DFT results

shorted Hf0.5Zr0.5O2 FeCAP (Pca21 phase, (001) orientation) with RhAl(110) on both sides, 8 cation planes thick, ordered alloy, CsCl-type RhAl strained to fit the film, abrupt single-domain model, polarization counted from cubic fluorite, polarized from bottom to top, with one O moved from the film's outermost layer into the electrode at the top interface, one per 79 Å², neutral cell / r2SCAN+rVV10 (remark: not checked against measurements; an electrode reconstructed; the defect is spread over several sites) / distance from the moved O to the nearest O (after relaxation) 2.98 Å / distance from the moved O to the nearest Al (after relaxation) 1.82 Å
interstitial O in a stack of amorphous HfO2 and amorphous SiO2 between TiN(001) electrodes with 1.7 more O per nm², 3.2 Å inside the electrode from interface 1 (with the amorphous HfO2), 8.6×10¹³ per cm² / HSE06 (remark: one site in one model; only its sign was checked against measurements) / electron injection barrier shift (positive = EWF increase) -0.03 eV
bare AlN(10-10), F atom (in CF; bonded to C) of reacted CF2 (split into CF (on Al and N) and F (on Al)), coverage 1.08 per nm² / r2SCAN ΔSCF on r2SCAN+rVV10 geometries (remark: not checked against measurements; other products may be lower) / F 1s BE shift (reference: F attached to C in CF2 vapor) -4.53 eV / initial-state term of ΔE_B(F 1s) relative to F attached to C in CF2 gas -1.97 eV / final-state contribution to the F 1s core-level shift relative to F bonded to C in gas-phase CF2 -2.56 eV
non-crystalline In–Ga–Zn oxide with [In]:[Ga]:[Zn] = 2:1:2, In atom (neighbours O at 2.07, 2.07, 2.09, 2.21 and 2.41 Å; nearest metal Zn at 2.89 Å; 4.46 Å from the defect) at an O vacancy (charge +1; the missing O was bonded to 1 In and 3 Zn; nearest metals Zn at 1.6 Å, Zn at 1.9 Å, In at 2.5 Å, Zn at 3.2 Å and Zn at 3.5 Å) / LAK on r2SCAN geometries (remark: not checked against measurements; a learned potential made the glass; the isotropic part lacks core polarization; this form is never the stable one in HSE06) / isotropic hyperfine interaction with the indium-115 nucleus 62.7 MHz / principal value of A(¹¹⁵In) with the smallest magnitude 61.5 MHz / ¹¹⁵In hyperfine coupling tensor principal component (intermediate in magnitude) 61.6 MHz / A_max(¹¹⁵In) (hyperfine principal value of largest magnitude) 65.0 MHz
BN [F-43m], H_i, in the q = -1 charge state / r2SCAN / interatomic distance r between H and its 4th–6th closest N atoms 1.87 angstrom / k_stretch(H–N) for the 4th–6th nearest N 6.1 eV/Å²
GaF3(01-12) (5-fold-coordinated site), reaction Ga* + 3 F* + 3 SiCl4(g) → Ga vacancy + GaCl3(g) + 3 SiFCl3(g) at a top Ga atom (originally bonded to 5 F), 2.01 nm² slab cell / RPBE//r2SCAN+rVV10 (remark: r2SCAN+rVV10 missed its lab check on which materials etch) / overall energy of reaction per atom etched -0.19 eV
Si–Ge bond oxidation by H2O2 in aqueous solution for the Si(OSiH3)(GeH3)2-GeH3 cluster model of SiGe beneath its native oxide, stepwise oxidative pathway, 1 M etchant, 3 added explicit waters / ωB97M-V/C-PCM//B3LYP-D4 (remark: this method missed its lab check; the change with temperature is unreliable; ωB97M-V's barriers for Ge and SiGe are far above those from measured etch rates) / log10 of the Eyring rate constant per bond (s⁻¹) at 80 °C and 1 M etchant -4.9
the gas-phase reaction [ZnCl(OtBu)]2 → 2 ZnCl(OtBu) / ωB97M(2)//PBE0-D3(BJ) (remark: not checked against measurements) / dissociation enthalpy at 298 K 199.8 kJ mol⁻¹